First-principles data

When W2N (P63/mmc, no. 194) (temperature: 300, grain: 20, mass of: N, mass: 56.0) is calculated with Boltzmann equation in r2SCAN+rVV10, with N's mass set to 56 (remark: without scattering by electrons; metallic, and in good metals electrons carry most of the heat; the lattice part leaves out scattering by electrons, so may be too high), the directionally averaged κ_L at 300 K from the r2SCAN phonon BTE with one element's mass altered is 49.94 W/(m·K), the phonon thermal conductivity κ_ph in the highest-κ direction at 300 K, from the Boltzmann equation with r2SCAN and a modified mass for one element is 59.28 W/(m·K), the smallest principal component of the lattice thermal conductivity tensor at 300 K from the Boltzmann transport equation with r²SCAN and a modified mass for one element is 31.27 W/(m·K), the r2SCAN-BTE phonon thermal conductivity anisotropy factor (highest/lowest direction) at 300 K after changing the atomic mass of one element is 1.90, the mean phonon thermal conductivity of the isotopically pure crystal at 300 K from the Boltzmann transport equation in r2SCAN, with the mass of one element altered is 52.56 W/(m·K) and the r2SCAN phonon thermal conductivity in the a direction at 300 K from Boltzmann transport theory with one element's mass artificially altered is 59.28 W/(m·K).

We ran Boltzmann equation in r2SCAN, with Mg's mass set to 40.1 on ilmenite-type MgSnO3 (R-3) (temperature: 300, grain: 20, mass of: Mg, mass: 40.1) and found that its directionally averaged κ_L at 300 K from the r2SCAN phonon BTE with one element's mass altered is 12.98 W/(m·K), its phonon thermal conductivity κ_ph in the highest-κ direction at 300 K, from the Boltzmann equation with r2SCAN and a modified mass for one element is 13.26 W/(m·K), its smallest principal component of the lattice thermal conductivity tensor at 300 K from the Boltzmann transport equation with r²SCAN and a modified mass for one element is 12.40 W/(m·K), its r2SCAN-BTE phonon thermal conductivity anisotropy factor (highest/lowest direction) at 300 K after changing the atomic mass of one element is 1.07, its mean phonon thermal conductivity of the isotopically pure crystal at 300 K from the Boltzmann transport equation in r2SCAN, with the mass of one element altered is 13.29 W/(m·K) and its average phonon linewidth-to-frequency ratio at 300 K from the r2SCAN Boltzmann transport equation with the mass of one element modified is 1.40 %.

When HgBeTe2 (I-42d, no. 122) (temperature: 300, grain: 20, mass of: Hg, mass: 24.3) is calculated with Boltzmann equation in r2SCAN, with Hg's mass set to 24.3, the directionally averaged κ_L at 300 K from the r2SCAN phonon BTE with one element's mass altered is 5.33 W/(m·K), the phonon thermal conductivity κ_ph in the highest-κ direction at 300 K, from the Boltzmann equation with r2SCAN and a modified mass for one element is 5.55 W/(m·K), the smallest principal component of the lattice thermal conductivity tensor at 300 K from the Boltzmann transport equation with r²SCAN and a modified mass for one element is 4.88 W/(m·K), the r2SCAN-BTE phonon thermal conductivity anisotropy factor (highest/lowest direction) at 300 K after changing the atomic mass of one element is 1.14, the mean phonon thermal conductivity of the isotopically pure crystal at 300 K from the Boltzmann transport equation in r2SCAN, with the mass of one element altered is 5.50 W/(m·K) and the average phonon linewidth-to-frequency ratio at 300 K from the r2SCAN Boltzmann transport equation with the mass of one element modified is 2.70 %.

When W5N6 (P63/mcm) (temperature: 300, grain: 20, mass of: N, mass: 56.0) is calculated with Boltzmann equation in r2SCAN, with N's mass set to 56 (remark: without scattering by electrons; metallic, and in good metals electrons carry most of the heat; the lattice part leaves out scattering by electrons, so may be too high), the directionally averaged κ_L at 300 K from the r2SCAN phonon BTE with one element's mass altered is 23.19 W/(m·K), the phonon thermal conductivity κ_ph in the highest-κ direction at 300 K, from the Boltzmann equation with r2SCAN and a modified mass for one element is 25.56 W/(m·K), the smallest principal component of the lattice thermal conductivity tensor at 300 K from the Boltzmann transport equation with r²SCAN and a modified mass for one element is 18.45 W/(m·K), the r2SCAN-BTE phonon thermal conductivity anisotropy factor (highest/lowest direction) at 300 K after changing the atomic mass of one element is 1.39, the mean phonon thermal conductivity of the isotopically pure crystal at 300 K from the Boltzmann transport equation in r2SCAN, with the mass of one element altered is 23.68 W/(m·K) and the r2SCAN phonon thermal conductivity in the a direction at 300 K from Boltzmann transport theory with one element's mass artificially altered is 25.56 W/(m·K).